## bilayer with SnO on top of BiOBr
r2SCAN+rVV10 results
areal binding energy: 9.88 meV Å⁻²
interface spacing: 3.79 Å
interface dipole: 0.0401 eV

## GaS on Bi2Te2S
r2SCAN+rVV10 results
areal binding energy: 13.0 meV Å⁻²
interface spacing: 3.51 Å
interface dipole: -0.0378 eV

## bilayer with WSSe on top of MoTe2
r2SCAN+rVV10 results
areal binding energy: 17.4 meV Å⁻²
interface spacing: 3.75 Å
interface dipole: -0.0147 eV

## bilayer with SnSe2 on top of GaS
r2SCAN+rVV10 results
areal binding energy: 12.5 meV Å⁻²
interface spacing: 3.50 Å
interface dipole: 0.0261 eV